Simulation summary

r²SCAN predicts that Cu2Tl2GeTe4(120) (space group Fmm2) has a surface energy γ of 0.23 J/m². r²SCAN predicts that ScSi3(101) (space group Cmcm) has a surface energy γ of 1.30 J/m².